First-principles data

Formula & System & Method & Remark & Result \\
\hline
(21-31) twin boundary in hcp Ru with P solute & area per solute atom of 0.93 nm² & RPBE & only its sign in r2SCAN was checked against measurements & solute-induced change in the work of separation per solute atom in the Rice-Wang model, lowest-energy site on either fracture surface (negative = embrittling) -1.14 eV \\
In at a Σ = 13 (320)[001] symmetric tilt GB in face-centred cubic Cu & area per solute atom of 0.69 nm² & RPBE & only its sign in r2SCAN was checked against measurements & solute-induced change in the work of separation per solute atom in the Rice-Wang model, lowest-energy site on either fracture surface (negative = embrittling) -0.30 eV \\
Mn at the Σ7 (321)[-111] symmetric tilt grain boundary in fcc Rh & one solute atom per 0.81 nm² & RPBE & only its sign in r2SCAN was checked against measurements & solute-induced change in the work of separation per solute atom in the Rice-Wang model, lowest-energy site on either fracture surface (negative = embrittling) -0.26 eV \\
Mn substituting for Ru at the metastable form of the coincidence interface of RuAl(110) with O-terminated α-quartz SiO2(0001) & interfacial solute density of one atom per 1.26 nm², 10:6 surface cells in coincidence at 0°, SiO2 side strained by 1.1% and -1% & RPBE & the same calculation in r2SCAN missed its lab check; an idealized interface, with no sites tried inside the SiO2; the partner has distorted; the clean interface may be only metastable; the host has moments that may be an artifact; the interface was relaxed in a higher electronic state; the conductor would break within itself first; the fracture surfaces are metastable; the bare oxygen-rich face may have a lower form & solute-induced change in the work of separation per solute atom in the Rice-Wang model, solute on the RuAl side after fracture (negative = embrittling) 0.25 eV \\
Sn at the Σ5 (210)[001] symmetric tilt grain boundary in bcc Mo & one solute atom per 0.89 nm² & RPBE & only its sign in r2SCAN was checked against measurements & Rice-Wang ΔW_sep per solute, no solute migration to a better surface site after cleavage (< 0 embrittling) -1.40 eV \\
Cl substituting for Si at the coincidence interface of B20 CoSi(001) with Ta-terminated WC-type TaN(0001) & one solute atom per 1.54 nm², matched at 8:21 surface cells, rotated by 0°, TaN strained by -0.5% and -1.5% & DFT (PBEsol) & the same calculation in r2SCAN missed its lab check; an idealized interface, with no sites tried inside the TaN; the interface was relaxed in a higher electronic state; the conductor would break within itself first & solute-induced change in the work of separation per solute atom in the Rice-Wang model, solute on the CoSi side after fracture (negative = embrittling) -2.40 eV \\
titanium substituted for nickel at the (110) twin boundary in MnP-structured NiSi & area per solute atom of 0.68 nm² & r2SCAN meta-GGA & not checked against measurements; the fracture surfaces are metastable & solute-induced change in the work of separation per solute atom in the Rice-Wang model, lowest-energy site on either fracture surface (negative = embrittling) -0.66 eV; ΔW_sep (solute at its lowest-energy fracture-surface site) -0.16 J/m2; surface segregation energy from a substitutional site in bulk NiSi, solute at its most stable site on either fracture surface (negative if bound) -1.37 eV \\
Mg at the Mo(001)/TiN(001) coincidence interface & interfacial solute density of one atom per 0.79 nm², 8:9 surface cells in coincidence at 45°, TiN side strained by -0.7% and -0.7% & DFT (PBEsol) & the same calculation in r2SCAN missed its lab check; an idealized interface, with no sites tried inside the TiN & solute-induced change in the work of separation per solute atom in the Rice-Wang model, solute on the TiN side after fracture (negative = embrittling) 1.06 eV \\
Si segregant at the Ti-terminated Ir(111)/TiN(111) coincidence interface & interfacial solute density of one atom per 1.02 nm², 16:13 surface cells in coincidence at 13.9°, TiN side strained by 0.8% and 0.8% & RPBE & the same calculation in r2SCAN missed its lab check; an idealized interface, with no sites tried inside the TiN; the conductor would break within itself first & change in Griffith work of interfacial separation per solute atom (Rice-Wang, negative if embrittling), solute on the iridium fracture surface -0.78 eV \\
interstitial H at the Σ7 (321)[-111] symmetric tilt grain boundary in CsCl-type RuAl & area per solute atom of 1.00 nm² & RPBE & not checked against measurements & solute-induced change in the work of separation per solute atom in the Rice-Wang model, lowest-energy site on either fracture surface (negative = embrittling) -0.61 eV \\
W at the coincidence boundary between Ru (0001) and WC-prototype TaN (0001) terminated by N & interfacial solute density of one atom per 1.01 nm², 16:13 surface cells in coincidence at 13.9°, TaN side strained by 2.2% and 2.2% & DFT (PBEsol) & the same calculation in r2SCAN missed its lab check; an idealized interface, with no sites tried inside the TaN; the fracture surfaces are metastable & solute-induced change in the work of separation per solute atom in the Rice-Wang model, solute on the TaN side after fracture (negative = embrittling) 0.76 eV \\
manganese impurity at the CSL Σ9 (114)[1-10] symmetric tilt boundary in fcc iridium & area per solute atom of 1.25 nm² & DFT (PBEsol) & only its sign in r2SCAN was checked against measurements; the parted cell's thin grains changed as it relaxed & Rice-Wang ΔW_sep per solute, no solute migration to a better surface site after cleavage (< 0 embrittling) 0.24 eV \\
W-site Mn at the commensurate tetragonal WSi2(110)/TiN(111) heterointerface, Ti-terminated on the TiN side & interfacial solute density of one atom per 0.71 nm², 4:9 surface cells in coincidence at 0.2°, TiN side strained by 1.2% and 0.4% & DFT (PBEsol) & the same calculation in r2SCAN missed its lab check; an idealized interface, with no sites tried inside the TiN; the conductor would break within itself first & solute-induced change in the work of separation per solute atom in the Rice-Wang model, solute on the TiN side after fracture (negative = embrittling) 2.52 eV \\
S substituting for Al at the Σ3 (111)[1-10] symmetric tilt grain boundary in CsCl-type NiAl & one solute atom per 0.57 nm² & DFT (PBEsol) & not checked against measurements & Rice-Wang ΔW_sep per solute, no solute migration to a better surface site after cleavage (< 0 embrittling) -1.65 eV \\
Cl replacing Ti at the coherent interface between C54-TiSi2(001) and O-terminated α-quartz SiO2(0001) & one solute atom per 0.59 nm², matched at 1:1 surface cells, rotated by 0.1°, SiO2 strained by -2.9% and -3.4%, with a the shortest axis and c the longest & DFT (PBEsol) & the same calculation in r2SCAN missed its lab check; an idealized interface, with no sites tried inside the SiO2; the fracture surfaces are metastable; the conductor would break within itself first; the bare oxygen-rich face may have a lower form & solute-induced change in the work of separation per solute atom in the Rice-Wang model, solute on the TiSi2 side after fracture (negative = embrittling) -3.08 eV \\
As on the Si site at the (114)[1-10] symmetric tilt grain boundary in C11b MoSi2 & area per solute atom of 0.81 nm² & r2SCAN meta-GGA & not checked against measurements; the host has moments that may be an artifact; the fracture surfaces are metastable & Rice-Wang ΔW_sep per solute, no solute migration to a better surface site after cleavage (< 0 embrittling) -0.50 eV; areal change in separation energy caused by the solute, with no solute rearrangement to other sites on the fracture surface -0.10 J/m2; ΔE_seg,surf vs substitutional site in bulk MoSi2, as-cleaved solute position, negative if bound -1.08 eV \\
O at the coincidence interface of Ru(0001) with N-terminated TiN(111) & one solute atom per 1.01 nm², matched at 16:13 surface cells, rotated by 13.9°, TiN strained by 0.3% and 0.3% & DFT (PBEsol) & the same calculation in r2SCAN missed its lab check; an idealized interface, with no sites tried inside the TiN & change in Griffith work of interfacial separation per solute atom (Rice-Wang, negative if embrittling), solute on the ruthenium fracture surface -2.49 eV \\
Cu substituting for Co at the Σ5 (310)[001] symmetric tilt grain boundary in fluorite CoSi2 & area per solute atom of 0.89 nm² & RPBE & not checked against measurements; the host has moments that may be an artifact; the fracture surfaces are metastable & Rice-Wang ΔW_sep per solute, no solute migration to a better surface site after cleavage (< 0 embrittling) -0.49 eV \\
tungsten at the coincidence-lattice interface of molybdenum (110) with the (0001) face of β-phase Si3N4 & interfacial solute density of one atom per 1.05 nm², 15:2 surface cells in coincidence at 19.5°, Si3N4 side strained by 3.6% and 1.5% & RPBE & the same calculation in r2SCAN missed its lab check; an idealized interface, with no sites tried inside the Si3N4 & change in Griffith work of interfacial separation per solute atom (Rice-Wang, negative if embrittling), solute on the molybdenum fracture surface 0.03 eV \\
interstitial N at the coincidence interface of tetragonal MoSi2(110) with N-terminated WC-type TaN(0001) & interfacial solute density of one atom per 0.71 nm², 4:9 surface cells in coincidence at 0.1°, TaN side strained by 2.8% and 2.5% & DFT (PBEsol) & the same calculation in r2SCAN missed its lab check; an idealized interface, with no sites tried inside the TaN; the fracture surfaces are metastable & solute-induced change in the work of separation per solute atom in the Rice-Wang model, solute on the TaN side after fracture (negative = embrittling) 1.88 eV \\
N at the coincidence interface of Rh(111) with bcc Ta(110) & one solute atom per 0.75 nm², matched at 6:5 surface cells, rotated by 19.5°, Ta strained by -0.4% and -2.4% & RPBE & the same calculation in r2SCAN missed its lab check; an idealized interface, with no sites tried inside the Ta; the conductor would break within itself first & change in Griffith work of interfacial separation per solute atom (Rice-Wang, negative if embrittling), solute on the tantalum fracture surface -1.23 eV \\
Cl segregated to the coincidence interface between Mo(110) and N-terminated wurtzite AlN(000-1) & interfacial solute density of one atom per 0.84 nm², 6:5 surface cells in coincidence at 19.5°, AlN side strained by 1.4% and -0.6% & RPBE & the same calculation in r2SCAN missed its lab check; an idealized interface, with no sites tried inside the AlN; includes a transfer of charge that parted faces wouldn't have & solute-induced change in the work of separation per solute atom in the Rice-Wang model, solute on the AlN side after fracture (negative = embrittling) -1.91 eV \\
interstitial C at the metastable form of the coincidence interface of Al3Sc(111) with N-terminated wurtzite AlN(000-1) & one solute atom per 1.16 nm², matched at 4:13 surface cells, rotated by 13.9°, AlN strained by 3.2% and 3.2% & RPBE & the same calculation in r2SCAN missed its lab check; an idealized interface, with no sites tried inside the AlN; the clean interface may be only metastable; the conductor would break within itself first; the fracture surfaces are metastable & solute-induced change in the work of separation per solute atom in the Rice-Wang model, solute on the Al3Sc side after fracture (negative = embrittling) 0.05 eV \\
boron at the coincidence interface joining Ru(0001) to β-Si3N4(0001) & interfacial solute density of one atom per 1.58 nm², 25:3 surface cells in coincidence at 30°, Si3N4 side strained by 2.6% and 2.6% & DFT (PBEsol) & the same calculation in r2SCAN missed its lab check; an idealized interface, with no sites tried inside the Si3N4 & change in Griffith work of interfacial separation per solute atom (Rice-Wang, negative if embrittling), solute on the ruthenium fracture surface 0.63 eV \\
Mg segregant at the Al-terminated Cu(111)/α-Al2O3(0001) coincidence interface & interfacial solute density of one atom per 0.72 nm², 13:4 surface cells in coincidence at 13.9°, Al2O3 side strained by -4.2% and -4.2% & r2SCAN meta-GGA & this method missed its lab check; an idealized interface, with no sites tried inside the Al2O3; the cell's two interfaces act on each other across the thin layer; the fracture surfaces are metastable & change in Griffith work of interfacial separation per solute atom (Rice-Wang, negative if embrittling), solute on the copper fracture surface 1.37 eV; work of separation with solute minus that without, per area (solute on the Cu side of the fracture) 0.30 J/m2 \\
Re at the coincidence interface of Mo(110) with Si-terminated 3C-SiC(111) & one solute atom per 0.84 nm², matched at 6:5 surface cells, rotated by 19.5°, SiC strained by 2.3% and 0.2% & r2SCAN meta-GGA & this method missed its lab check; an idealized interface, with no sites tried inside the SiC; includes a transfer of charge that parted faces wouldn't have & solute-induced change in the work of separation per solute atom in the Rice-Wang model, solute on the SiC side after fracture (negative = embrittling) 2.04 eV; change in work of separation per unit area, solute on the SiC fracture surface 0.39 J/m2 \\
Cu substituting for Sc at the Σ5 (210)[001] symmetric tilt grain boundary in L1_2-Al3Sc & area per solute atom of 1.12 nm² & r2SCAN meta-GGA & not checked against measurements & Rice-Wang ΔW_sep per solute, no solute migration to a better surface site after cleavage (< 0 embrittling) 0.50 eV; areal change in separation energy caused by the solute, with no solute rearrangement to other sites on the fracture surface 0.07 J/m2; ΔE_seg,surf vs substitutional site in bulk Al3Sc, as-cleaved solute position, negative if bound -0.74 eV \\
sigma-9 (114)[1-10] symmetric tilt grain boundary in bcc W containing C & area per solute atom of 0.85 nm² & r2SCAN meta-GGA & only its sign was checked against measurements & Rice-Wang ΔW_sep per solute, no solute migration to a better surface site after cleavage (< 0 embrittling) 0.31 eV; areal change in separation energy caused by the solute, with no solute rearrangement to other sites on the fracture surface 0.06 J/m2 \\
interstitial O at the coincidence interface of B20 CoSi(001) with bcc Ta(110) & one solute atom per 1.15 nm², matched at 6:15 surface cells, rotated by 1°, Ta strained by 2.7% and -3.2% & DFT (PBEsol) & the same calculation in r2SCAN missed its lab check; an idealized interface, with no sites tried inside the Ta; the interface was relaxed in a higher electronic state; the conductor would break within itself first & change in Griffith work of interfacial separation per solute atom (Rice-Wang, negative if embrittling), solute on the tantalum fracture surface -1.07 eV \\
Al3Sc(111) / TaN(0001) (WC type, N-terminated) coincidence interface containing interstitial B & interfacial solute density of one atom per 0.87 nm², 1:4 surface cells in coincidence at 0°, TaN side strained by -1.6% and -1.6% & DFT (PBEsol) & the same calculation in r2SCAN missed its lab check; an idealized interface, with no sites tried inside the TaN; the conductor would break within itself first; the fracture surfaces are metastable & solute-induced change in the work of separation per solute atom in the Rice-Wang model, solute on the Al3Sc side after fracture (negative = embrittling) -1.07 eV \\
interstitial F at the coincidence interface of tetragonal MoSi2(110) with Ti-terminated TiN(111) & interfacial solute density of one atom per 0.71 nm², 4:9 surface cells in coincidence at 0.1°, TiN side strained by 0.9% and 0.6% & RPBE & the same calculation in r2SCAN missed its lab check; an idealized interface, with no sites tried inside the TiN; the conductor would break within itself first & solute-induced change in the work of separation per solute atom in the Rice-Wang model, solute on the MoSi2 side after fracture (negative = embrittling) -2.49 eV \\
niobium at the coincidence-lattice interface of molybdenum (110) with the tantalum-terminated (0001) face of WC-type TaN & interfacial solute density of one atom per 1.05 nm², 15:14 surface cells in coincidence at 0.4°, TaN side strained by 1.4% and -0.7% & RPBE & the same calculation in r2SCAN missed its lab check; an idealized interface, with no sites tried inside the TaN & change in Griffith work of interfacial separation per solute atom (Rice-Wang, negative if embrittling), solute on the molybdenum fracture surface -0.20 eV \\